Calculated properties

At the PET-MAD-S 1.6 (machine-learned potential) level, rock-salt MgO (-1.6% biaxial strain in the (001) plane) shows an E_strained − E_unstrained of 5.540 meV atom⁻¹ and an average in-plane stress (tensile positive) of -6.195 GPa.
At the r2SCAN+D3(BJ)-ATM level, MgHfSi2O7 (C2) (+1.2% biaxial strain in the (010) plane) shows an E_strained − E_unstrained of 2.758 meV atom⁻¹ and an average in-plane stress (tensile positive) of 3.178 GPa.